At the CCSD(T)//PBE0-D3(BJ) level, the gas-phase reaction ZrF(OMe)3 → ZrF(OMe)2 + OMe (remark: not checked against measurements) shows a bond dissociation enthalpy, ΔH_298 of 481.3 kJ mol⁻¹.

According to r²SCAN, wurtzite GaN with Zn on 8.33% of the cation sites and Si on 8.33% of the cation sites ((0001) film at +2% biaxial strain, one quasi-random Ga40Zn4Si4N48 cell) (remark: not checked against measurements) has a lattice constant a of 3.233 Å and a c-axis lattice parameter of 5.117 Å.

According to HSE06 on r²SCAN geometries, a Zn atom (neighbours O at 1.92, 1.94, 2.06 and 2.09 Å; H at 1.94 Å; nearest metal Zn at 2.71 Å; 1.94 Å from the defect) at interstitial H (charge 0; as H on metal; nearest metals Zn at 1.8 Å, Zn at 1.8 Å, Zn at 1.9 Å, Zn at 2.8 Å and In at 3.2 Å) in amorphous In-Zn oxide (In:Zn = 1:2) (remark: a learned potential made the glass; this form is never the stable one in HSE06) has a s-orbital spin population in the atom's PAW sphere of -0.005 electrons, a p-orbital spin population in the atom's PAW sphere of 0.000 electrons and a d contribution to the atomic spin moment inside the PAW sphere of 0.021 electrons.

According to rev-vdW-DF2 on r²SCAN+rVV10 geometries, one copper atom on an unsupported, defect-free monolayer of 1T-TiS2 (remark: not checked against measurements) has a penetration barrier through the sheet from the landing site of 1.99 eV.

According to HISS, a +2 charged peroxide defect (self-trapped holes) in amorphous indium gallium zinc oxide (In:Ga:Zn = 4:1:1) (on atoms within a few Å of an O site at the top of the valence band, originally bonded to Zn at 1.92 Å, Zn at 1.92 Å, In at 2.04 Å) (remark: a learned potential made the glass; not checked against measurements, and a related check on crystals missed; a single hole may be bound too weakly; one site in one model; includes a lasting rearrangement of the glass) has an effective electron correlation energy (U) of -0.78 eV.

At the rev-vdW-DF2 level, a stack of MoS2, WS2 and MoS2 (bottom to top) in AbA BaB AbA stacking (sites lettered from the bottom, anions in capitals, strained to a common lattice) (remark: not checked against measurements) shows an E_v vs. top-surface vacuum level of -5.527 eV and a conduction band edge E_c relative to the vacuum level on the upper side of -4.449 eV.

At the r²SCAN+rVV10 level, the otherwise clean (10-10) surface of β-Si3N4 at an adsorbed HF coverage of 0.8 nm⁻² (1.32 nm² cell) (remark: a rebuilt layer, which a real surface needn't reach; from a provisional projection) shows an initial-state average ICOHP of the back bonds to N left unbroken, for surface Si that gains 1 added F neighbours of -9.75 eV and an average Si-N back-bond ICOHP after surface modification (unbroken bonds, surface Si with 1 added F) of -8.34 eV.

At the ωB97X-D3(BJ) level, gaseous tBuNH2⁺ (doublet, cation of: tert-butylamine) shows a minimum Hirshfeld group charge q(CH3) of 0.13 e, a maximum Hirshfeld partial charge among the CH3 groups of 0.17 e, a Hirshfeld charge of the C atom with no attached H of 0.06 e, a net charge on the NH2 group from Hirshfeld population analysis of 0.51 e, a lowest Hirshfeld spin population among the CH3 groups of 0.03 and a maximum Hirshfeld spin on an individual CH3 fragment of 0.15.

At the harmonic transition-state theory on rev-vdW-DF2 level, the elementary step CH3CNHC* + * → CH3CNC* + H* on Ru(10-15) (remark: this method missed its lab check on barriers) shows a log10(k_f/s⁻¹) at 200 °C of 1.5, a log10(k_f/s⁻¹) at 300 °C of 3.5, a log10(k_f/s⁻¹) at 400 °C of 4.9 and a log10 of the backward rate constant in site⁻¹ s⁻¹ at 300 °C and unit coverages of 1.4.

According to PBE0-D3(BJ), the gas-phase reaction Sn(CH2Ph)Cl3 → SnCl3 + CH2Ph has a bond dissociation enthalpy, ΔH_298 of 222.2 kJ mol⁻¹ and a ΔS of reaction at T = 298 K and p = 1 bar of 180 J/(mol K).

At the HSE06 on r²SCAN geometries level, slip by 1/3[-1100] on the (0001) plane in SiC (P6_3mc) (4H polytype, in the glide set) (remark: not checked against measurements) shows an unstable SFE with out-of-plane relaxation only of 3187 mJ/m² and a generalized stacking fault energy (GSFE) at the end of the slip path, relaxed only normal to the fault plane of 16.5 mJ/m².

At the HSE06 on r²SCAN geometries level, an O atom (bonded to 3 In and 1 Zn; 2.59 Å from the defect) at interstitial H (charge +1; as a hydroxyl; nearest metals Zn at 2.3 Å, In at 2.6 Å, In at 2.8 Å, Ga at 2.8 Å and Zn at 3.3 Å) in amorphous In-Ga-Zn oxide (In:Ga:Zn = 1:1:2) (remark: such values missed their lab check; a learned potential made the glass) shows a ¹⁷O C_Q of 3.37 MHz.

At the PBEsol ΔSCF on r²SCAN+rVV10 geometries level, a C atom (in a molecule with no bond to the surface; bonded to 3 H and Si; one of 3 alike) of intact adsorbed SiMe3(NMe2) on amorphous InGaZnO4 with 6.9 OH per nm² (coverage 0.86 per nm²) (remark: its lab check passed, but had no case like this; one small patch, and a learned potential made the glass; the surface is metastable, as it has a lower form) shows a C 1s BE (vs. E_vac of the adsorbate-free surface, one-point calibration to experiment) of 288.46 eV.

According to ωB97M(2)//PBE0-D3(BJ), the gas-phase reaction SbH2(tBu) → SbH + isobutane (remark: not checked against measurements; the products need a change of spin) has an enthalpy of activation, ΔH‡, at T = 298 K for one step of 178.8 kJ mol⁻¹.

At the transition-state theory on rev-vdW-DF2//r²SCAN+rVV10 (no better than guessing on published processes) level, the initial uptake of HfCl4 after the inhibitor CF3COOH (100 Pa; a full layer wherever it stays) on bare Cu(111) versus amorphous SiO2 with 4.1 OH per nm² (precursor at 10 Pa) (remark: this method missed its lab check on sticking probabilities; first steps on ideal surfaces, not a film's selectivity; one patch of a glass that a learned potential made; the slab has a lower form; this approach missed its lab check on selectivity; uptake on Cu(111) is rough) shows a log10 of the uptake rate ratio of Cu(111) to SiO2 at 150 °C of -23.7 and a log10 of the uptake rate ratio of Cu(111) to SiO2 at 250 °C of -19.4.

At the RPBE level, B at the Σ9 symmetric tilt grain boundary with [1-10] tilt axis and (221) habit plane in fcc Ir (one solute atom per 0.89 nm²) (remark: the same calculation in r2SCAN missed its lab check) shows a minimum segregation energy over all sites, relative to an interstitial site in bulk Ir (negative if bound) of -1.55 eV.

According to ωB97X-D3(BJ), gaseous MgMeCl⁻ (doublet, anion of: chloro(methyl)magnesium) has a Mg-C internuclear distance of 2.141 Å, a Mg-Cl internuclear distance of 2.324 Å and a θ_C-Mg-Cl of 119 °.

According to rev-vdW-DF2//r²SCAN+rVV10, tricarbonyl(trimethylenemethane)ruthenium adsorbed on a full inhibitor layer of CF3COOH (bound by CF3COOH + OH* → C2O2F3* + H2O; 3.4 per nm²) on a-SiO2 (4.1 OH/nm²) (1.45 nm² cell) (remark: not checked against measurements; one patch of a glass that a learned potential made; the slab has a lower form) has a molecular adsorption energy (negative if bound) of -0.50 eV.

According to r²SCAN + Boltzmann transport with a constant mean free path, RuMo2B2 (Pnnm) (r2SCAN structure, axes c < a < b) (remark: this method missed its lab check; the mean Hall coefficient's sign depends on the scattering that is assumed; the bands' parts of the mean Hall coefficient nearly cancel, so unequal scattering could change even its sign; so anisotropic that a polycrystal's value can lie far from the mean) has a low-field ordinary Hall constant at 295 K for a field applied along the a direction (positive if hole-like) of -1.68 ×10⁻¹⁰ m³/C, an initial slope dρ_H/dB of the ordinary Hall resistivity for B ∥ b at 295 K (negative if electron-like) of 1.64 ×10⁻¹⁰ m³/C, a low-field ordinary R_H (295 K, H ∥ c) of 0.759 ×10⁻¹⁰ m³/C and an ordinary ⟨R_H⟩ (295 K, B → 0, orientation average) of 0.239 ×10⁻¹⁰ m³/C.

According to harmonic transition-state theory on rev-vdW-DF2, the surface reaction Pt(CH3)* + H* = Pt* + CH4* on the (111) facet of Pt (remark: this method missed its lab check on barriers; the saddle is only one stage's, and another may be higher; DFT didn't follow the whole path) has a common logarithm of the rate constant of the forward reaction in s⁻¹ per site, at 200 °C and unit coverages of 7.8, a common logarithm of the rate constant of the forward reaction in s⁻¹ per site, at 300 °C and unit coverages of 8.8, a common logarithm of the rate constant of the forward reaction in s⁻¹ per site, at 400 °C and unit coverages of 9.5 and a log10 of the backward rate constant in site⁻¹ s⁻¹ at 300 °C and unit coverages of 11.2.

At the PBEsol level, Al-substituted polar orthorhombic HfO2 with Al on 6.25% of cation sites and 1.56% of the O sites vacant to compensate it ((001) film at -3% biaxial strain, one quasi-random Hf30Al2O63 cell, single domain, axis 1 the long one and 3 along the polarization as counted from fluorite) (remark: not checked against measurements) shows a substrate-clamped piezoelectric constant d33,f in the out-of-plane direction of 0.11 pm/V.

According to r²SCAN-D4/SMD//B3LYP-D4, aqueous Si–N hydrolysis of the Si(NH2)F2-NHSiH3 cluster model of SiN_x with water as the attacking species (3 further explicit waters, in pure water, associative path) (remark: this method missed its lab check) has a G(reactant complex) − G(separated reactants) at 25 °C of 16.6 kJ mol⁻¹, a ΔG‡(TS1) vs. separated reactants (Si–O formation, 25 °C) of 32.0 kJ mol⁻¹, a free energy of intermediate 1 (adduct) at 25 °C with respect to the separated reactants of 16.4 kJ mol⁻¹, a ΔG‡(TS2, H transfer) measured from the separated reactants at 25 °C of 23.6 kJ mol⁻¹, a G(INT2, adduct) − G(separated reactants) at 25 °C of 21.1 kJ mol⁻¹ and a Gibbs free energy change for forming the third intermediate (adduct) from the isolated reactants at 25 °C of -40.7 kJ mol⁻¹.

According to r²SCAN+rVV10, the etch step *AlF + HCl(g) → *AlF-Cl + H (on 1 O) (HCl splitting its H-Cl bond) on amorphous Al2O3 surface with 7.2 fluorine atoms per square nanometer (at a site with one Al that starts bonded to F at 1.78, O at 1.80, O at 1.88, O at 1.88 and O at 1.88 Å, 1.11 nm² cell) (remark: a surface atom is also pulled from its site; one patch of a glass that a learned potential made; one site of one small amorphous model; the surface is metastable, as it has a lower form; charges from the smooth valence density) has a Bader charge summed over all atoms from the incoming gas in the adsorbed-product configuration of -0.13 e.

According to r²SCAN, the N_O defect in a-In-Ga-Zn-O with a cation ratio of In:Ga:Zn = 1:3:2 (charge +1, as N bonded to an O, with O bonded to Ga at 1.96 Å, In at 2.34 Å, and N bonded to Ga at 1.93 Å, In at 2.17 Å, In at 2.18 Å) (remark: a learned potential made the glass; the holes would rather be in the valence band) has a d(O–N) of 1.591 Å, a harmonic wavenumber of the highest localised defect vibration (host immobilised) of 736 cm-1, a net atomic charge of that O from Bader analysis of -0.91 e and a net atomic charge of that N from Bader analysis of -0.95 e.